r²SCAN run on Al3CuLa4 (P4/mmm) finished: permittivity at 633 nm (ε1) = -4.1, permittivity at 633 nm (ε2) = 27
r²SCAN run on Nb3PtV8 (R3m) finished: resistivity times mean free path along worst axis = 16.7 ×10⁻¹⁶ Ω m²
r²SCAN run on LaMg2Y (Fm-3m) finished: shear modulus = 22.6 GPa, Young's modulus = 56.7 GPa, Poisson ratio = 0.25, density = 3.88 g/cm³, hydrostatic bulk modulus = 38.1 GPa, universal anisotropy index = 2.2
r2SCAN+rVV10 run on Cl2S2U (C2/m) finished: calculated least direct gap = 1.02 eV, calculated band gap with spin-orbit coupling = 0.91 eV
r²SCAN run on Au4CaHf (P4/mmm) finished: states at the Fermi level = 0.35 per eV per atom
r²SCAN run on zircon-type AsO4Sm finished: electron mass (in the ab plane) = 0.48 m_e, electron mass (along c) = 0.48 m_e
r2SCAN+rVV10 run on GeMnSe5Sr2 (Cmc2_1) finished: nearest neighbours (Ge–Se) = 2.34 Å, nearest neighbours (Mn–Se) = 2.52 Å, nearest neighbours (Sr–Se) = 3.02 Å
r2SCAN+U run on O6Si2V (C2/c) finished: magnetisation = 0.11 T